Calculated properties

* thermal ALD of Cu on Cu(111) from [Cu(iPr-amd)]2, then SiH(CH3)3, doses: 10 Pa for 2 s then 100 Pa for 10 s, with 5 s purges, iPr-amd: N,N'-diisopropylacetamidinate: a mean-field microkinetic model on RPBE//rev-vdW-DF2 (worse than guessing on published processes) (remark: this model missed its lab check; the precursor already loosens a ligand as it lands; the model has no sink for the precursor's carbon, so any that stays limits growth; no growth of Cu; that may be false, as this functional puts deposition too far uphill) net Cu growth per cycle (100 °C) 0.00 atoms/nm², net Cu growth per cycle (200 °C) 0.00 atoms/nm², net Cu growth per cycle (300 °C) 0.00 atoms/nm²